According to DFT (LDA), tetragonal (P42/nmc) HfO2 with Lu on 6.25% of the cation sites and compensating vacancies on 1.56% of the O sites (stress-free, one quasi-random Hf30Lu2O63 cell) (remark: not checked against measurements) has a pseudocubic short-axis length of 5.014 Å, an intermediate pseudocubic lattice constant of 5.020 Å and a longest pseudocubic lattice parameter of 5.080 Å.
At the ωB97M-V without VV10//ωB97X-D3(BJ) level, gaseous SiBr(NMe2)3 (name: bromotris(dimethylamino)silane) (remark: not checked against measurements) shows an electronic contribution to the mean static polarizability of 21.7 Å^3.
According to rev-vdW-DF2//r²SCAN+rVV10, HCl adsorbate on the (110) face of chlorinated rutile TiO2, 2.6 terminal Cl/nm² and 2.6 bridging Cl/nm² (adsorbed as the whole molecule, 0.87 per square nanometre) (remark: not checked against measurements; depends on the slab's thickness) has an adsorbate binding energy Eb (more negative = stronger binding) of -0.56 eV.
According to HSE06-D3(BJ)//r²SCAN+rVV10, the reaction SnH2* → Sn* + H2(g) (elimination from an adsorbed fragment; the group's H leaves with one of its own H atoms) bridging neighbouring atoms of two dimers in one row (Si and Si) on Si(001)-(2×1), bare except at the reaction site (2.36 nm² slab cell) (remark: not checked against measurements; a state with two lone dangling bonds may have a lower, spin-polarized form) has a barrier height of 1.77 eV and a reverse barrier from the adsorbed products of 1.49 eV.
According to transition-state theory on HSE06-D3(BJ)//r²SCAN+rVV10, the reaction SiHCl3(g) → SiHCl2* + Cl* (dissociative adsorption; SiHCl2 goes to the Ge atom and Cl to the Si atom) at two neighbouring rebonded atoms at a step's foot (bare Si and bare Ge) on otherwise hydrogen-covered silicon (001)-(2×1) surface with SB steps in the rebonded configuration (4.73 nm² slab cell) (remark: r2SCAN+rVV10 missed its lab check on barriers) has a log10 of the rate constant in s⁻¹ from the adsorbed state at 800 °C of 11.0 and a log10 of the rate constant in s⁻¹ from the adsorbed state at 1000 °C of 11.1.
According to r²SCAN ΔSCF on r²SCAN+rVV10 geometries, a surface O atom (bonded to 2 Ga, and to In of the adsorbate; 0.4 Å below the adsorbate-free surface's top heavy atom) beside intact adsorbed InEt3 on bare amorphous InGaZnO4 (coverage 0.86 per nm²) (remark: its lab check passed, but had no case like this; one small patch, and a learned potential made the glass; at best metastable, as a reacted form is lower) has an O 1s core-electron binding energy (CEBE) from the adsorbate-free substrate's vacuum level on a scale anchored to one measured line of 536.46 eV, an O 1s core-level shift with respect to the substrate line of 0.42 eV, an O 1s initial-state shift vs. the substrate line of 0.27 eV and a final-state component of the O 1s CLS (referenced to the substrate line) of 0.15 eV.
At the RPBE + transition-state theory with r²SCAN vibrations level, Al5Mo [R-3c] (stoichiometric crystal) (remark: the same calculation in r2SCAN missed its lab check on diffusion in compounds; a lower path may exist) shows an activation energy for net-transport (non-tracer) diffusion of Mo in the basal plane at 300 °C of 4.49 eV, a log10 of the mass-transport (not tracer) diffusion coefficient of Mo in cm²/s at 100 °C in the basal plane of -59.1, a log10 of the mass-transport (not tracer) diffusion coefficient of Mo in cm²/s at 300 °C in the basal plane of -37.9 and a log10 of the mass-transport (not tracer) diffusion coefficient of Mo in cm²/s at 400 °C in the basal plane of -32.1.
According to rev-vdW-DF2, Cu(110) with adsorbed AlCl3 and no other surface species or termination layer (adsorbed as the whole molecule, 0.93 per square nanometre) (remark: the same calculation in r2SCAN+rVV10 missed its lab check; counts from the monomer, though the vapour can be largely dimers) has an adsorbate binding energy Eb (more negative = stronger binding) of -2.02 eV.